DFT results

Crystal; Symmetry; Theory; Mean atomic volume [Å³ per atom]
InI3; P21/c; PET-MAD-S 1.6+D3(BJ) (machine-learned potential); 43
tetragonal InAlP2; P-4m2; RPBE; 24
monoclinic In2GaP3; Cc; PBE; 24
rhombohedral CaRu2ZrO6; R32; MACE-MPA-0 (machine-learned potential); 11